Computed values

Crystal & Space group & System & Functional & Result & measured \\
\hline
ZnSb₂ & P2₁/c & temperature: 600, bands: hse06, carriers: electrons, doping: 19 & phonons at Γ and the response to a field (r2SCAN) & total (electronic + ionic) dielectric constant passed to AMSET 15.0; effective polar optical phonon energy 17 meV & - \\
Sn & Fd-3m & temperature: 300 & Boltzmann equation in PET-MAD, on a structure that the potential relaxed and DFT didn't & direction-averaged lattice thermal conductivity at room temperature from the phonon BTE with a machine-learning interatomic potential 18.40 W/(m·K); maximum directional lattice thermal conductivity κ_lat at room temperature (BTE with MLIP force constants) 18.40 W/(m·K); min. principal κL (300 K, BTE, MLIP) 18.40 W/(m·K); κph anisotropy ratio (max/min, 300 K, MLFF + BTE) 1.00; directionally averaged lattice thermal conductivity κL of the isotopically pure crystal at room temperature from the phonon BTE with an ML potential 19.51 W/(m·K); mode-averaged relative phonon linewidth ⟨Γ/ω⟩ (MLFF + BTE, 300 K) 0.96 % & Sn (I41/amd): thermal conductivity 0.666 W/(cm K), or 66.6 W/(m K) (300 K, high-purity) \\
AlReSi & I4mm & - & r2SCAN with the gap of HSE06, with independent particles & k_film(365 nm) 0.98; film refractive index at 365 nm 5.01 & - \\
Ta₃TiC₂N₂ & R-3m & spin-orbit: if heavy & Eliashberg theory (on r2SCAN's linear response, with PBEsol's spin-orbit correction) & intrinsic coherence length ξ0 (r²SCAN, SOC-corrected where applicable) 15 nm; superconducting gap variation across the Fermi surface (r2SCAN, SOC-corrected where applicable) 27 %; product λ⟨ω²⟩ of EPC constant and mean square phonon frequency in r2SCAN, with any SOC correction 1291 meV² & - \\
Sr4Sb2Te & I-42d & temperature: 300, bands: hse06, carriers: electrons, doping: 19 & phonons at Γ and the response to a field (r2SCAN+rVV10) & total (electronic + ionic) dielectric constant passed to AMSET 15.8; effective polar optical phonon energy 18 meV & - \\
BiDy₃O₃ & P-1 & - & r²SCAN & average volume per atom 20.8 Å³/atom & - \\
B3 BeSe & - & - & r²SCAN & average volume per atom 17.2 Å³/atom & - \\
KGaTe2 & I4/mcm & - & r²SCAN & mass density 4.63 g cm⁻³; ΔE vs. competing phases -38 meV per atom; atomisation energy per atom 2.90 eV/atom & - \\